Ta7NbC4 in Pm by r2SCAN meta-GGA => compression modulus 269 GPa
orthorhombic In5Ga3P3As5 in Pmm2, neutral antisite As on the In sublattice (As_In) (next to 2 As and 2 P), 32 atoms per supercell by r2SCAN meta-GGA => mean outward displacement of first-shell atoms from the defect site -0.022 Å, maximum atomic displacement in the host lattice 0.206 Å
monoclinic RuO2 in C2/m, (001) slab, 10.8 Å thick film by HSE03 (remark: doubtful: it includes the strain energy of another functional's geometry) => specific surface energy 1.06 J/m²
tetragonal LaYGa2 in P4/mmm, neutral La vacancy defect (Vac_La), relative to the pure elements, supercell of 32 atoms by HSE06 hybrid DFT (remark: doubtful: it includes the strain energy of another functional's geometry) => defect formation energy 1.98 eV
orthorhombic MgAg14Al in Amm2, neutral interstitial H atom (H_i), 32 atoms per supercell by DFT (PBEsol) => maximum atomic displacement in the host lattice 0.044 Å
triclinic Al3Ga5P4As4 in P-1 by SCAN+rVV10 (remark: doubtful: it includes the strain energy of another functional's geometry) => formation energy per atom -0.09 eV/atom
monoclinic Sr2LaAl2Ge4 in C2/m by r2SCAN meta-GGA => electronic DOS in a window of about ±0.4 eV centered on the Fermi energy 0.374 states/eV per atom, E_mix (ref. Sr3Al2Ge4 and La3Al2Ge4, both C2/m) 37.01 meV/atom
triclinic HgPF6Br in P1, atomically thin sheet, 2-layer by r2SCAN+D3(BJ) => calculated band-gap energy 0.52 eV
MgAgCl3 in R-3, (10-11) surface, 10.7 Å film by r2SCAN meta-GGA => mean nearest-neighbor separation 2.445 Å, distance between the top and bottom atomic planes of the slab 10.60 Å, minimum nearest-neighbour distance 2.356 Å
cubic Cs2NaCrF6 in Fm-3m, (110) slab, 12.2 Å thick film by HSEsol => magnetic moment per atom 0.30 μB/atom
rhombohedral Zr2V3W in R-3m by BEEF-vdW => electronic DOS in a window of about ±0.4 eV centered on the Fermi energy 1.418 states/eV per atom
Au4In2SnSb in I4/mmm, (100) surface, 8.4 Å film by r2SCAN meta-GGA (remark: doubtful) => electron work function 4.38 eV